amorphous InGaZnO$_{4}$ generated with a cooling rate of 3 K/ps, Zn atom (bonded to 4 O; 2.07 Å from the defect) at an O vacancy (charge +2; the missing O was bonded to 1 In, 1 Ga and 2 Zn; nearest metals Zn at 2.1 Å, Zn at 2.3 Å, In at 2.5 Å, Zn at 3.0 Å and Ga at 3.1 Å) | HSE06 on r²SCAN geometries (remark: such values missed their lab check; a learned potential made the glass; includes a lasting rearrangement of the glass) | ⁶⁷Zn quadrupolar coupling constant C_Q: 35.4 MHz